{"compound": "Sc4AgAl3", "space_group": "Pmmm", "system": "La substituting for Sc (next to 8 Al), 1 in 16", "method": "OFR2", "remark": "doubtful: it includes the strain energy of another functional's geometry", "substitutional energy [eV]": 0.76}
{"compound": "Al1 In6 P7", "space_group": "R3m", "method": "HSE06 hybrid DFT", "calculated largest energy gap near the Fermi level [eV]": 1.662, "calculated ε(lowest unoccupied) − ε(highest occupied) [eV]": 1.662}
{"compound": "Pd1 Ta1", "space_group": "P4/nmm", "system": "substitutional Ce impurity at the Ta site, 1 out of 16", "method": "DFT (PBEsol)", "N(E) within ~0.4 eV of E_F [states/eV per atom]": 0.691}
{"compound": "TiMn3Ir2Al2", "space_group": "P-4m2", "system": "W substituting for Ti, 1 in 4", "method": "DFT-LDA", "remark": "doubtful: it includes the strain energy of another functional's geometry", "substitutional energy [eV]": 1.28}
{"compound": "Al1 Sb1", "space_group": "P42/mnm", "system": "(100) surface, 15.0 Å thick film", "experiment": "Al1 Sb1 (phase not stated): ionisation energy = 5.22 eV (photothreshold)", "method": "PBEsol+D3(BJ)", "VBM depth below vacuum [eV]": 4.98}
{"compound": "LaNi2In", "space_group": "R-3m", "system": "(11-20) surface, 8.8 Å film", "method": "DFT (PBEsol)", "N(E) within ~0.2 eV of E_F [states/eV per atom]": 0.726}
{"compound": "Cd2Zn4S2TeSe3", "space_group": "C2", "method": "DFT (PBEsol)", "formation enthalpy [eV atom⁻¹]": -0.47}
{"compound": "As4 Ga2 Mg1 Sn1", "space_group": "I-42m", "method": "B1WC", "atomic volume [Å3/atom]": 24.6}
{"compound": "Ir1 Ta1", "space_group": "Pmma", "system": "substitutional As impurity at the Ir site (site 1 of 2), 1 out of 12", "method": "r2SCAN+D3(BJ)+SOC", "N(E) within ~0.4 eV of E_F [states/eV per atom]": 0.701}
{"compound": "Bi1 Br6 Rh1", "space_group": "C2", "method": "r2SCAN+rVV10", "electron effective mass m* [m₀]": 1.54}
{"compound": "Sc3 Zr1", "space_group": "P-6m2", "system": "(11-20) surface, 8.1 Å thick film", "method": "HSE06 hybrid DFT", "N(E) within ~0.2 eV of E_F [states/eV per atom]": 1.058}
{"compound": "Ca6 Se8 Y1", "space_group": "Fm-3m", "system": "neutral Se vacancy (6-fold site), 30-atom supercell, referenced to the pure elements", "method": "rev-vdW-DF2", "remark": "doubtful: it includes the strain energy of another functional's geometry", "energy of formation [eV]": 2.22}
{"compound": "Y8ZnTe4Se3", "space_group": "R-3m", "system": "neutral Zn-on-Y antisite (next to 2 Se, 3 Te and 1 Zn), 32-atom cell, from the pure elements", "method": "DFT (PBEsol)", "energy of formation [eV]": 2.30}
{"compound": "Si", "space_group": "P21/m", "system": "(010) surface, 9.6 Å film, hydrogen-capped", "method": "DFT-LDA", "remark": "doubtful: it includes the strain energy of another functional's geometry", "surface energy referenced to the bulk and molecular H2 [J/m²]": 0.065}
{"compound": "Nb9 Ta1", "space_group": "P4/mmm", "system": "(110) surface, 6.9 Å thick film", "method": "r2SCAN meta-GGA", "surface energy per unit area [J/m²]": 2.27}
{"compound": "N2 Sb1 U2", "space_group": "I4/mmm", "system": "(101) surface, 3.6 Å thick film", "method": "DFT (PBEsol)", "surface energy per unit area [J/m²]": 1.40}